Simulation summary

GFN1-xTB (tight binding) gives TiSi₄C₅ (space group R3m, #160) (at 6 gigapascals) an average volume per atom of 10.9 Å3/atom.
DFT-PBEsol gives TiMoH (space group Cm) (-3% uniaxial strain along [001]) an average volume per atom of 11.1 Å3/atom.
rigid-ion Morse (force field) gives SnGe₂SiO₈ (space group Pmmm, #47) (uniaxial strain ∥ [010]: -1%) an average volume per atom of 9.7 Å3/atom.
r²SCAN+rVV10 predicts that Ti₂GeO₂ (space group I4̄m2, #119) has an average volume per atom of 15.9 Å3/atom.